DFT results

## Al2Ti2O7 (C2/m)
r²SCAN results
density: 3.79 g/cc
formation energy with respect to competing phases: 25 meV per atom
atomisation energy per atom: 6.61 eV atom⁻¹

## orthorhombic TlTaSe<sub>3</sub> (Cmc2<sub>1</sub>)
r2SCAN+rVV10 results
cell volume per atom: 26.7 Å3/atom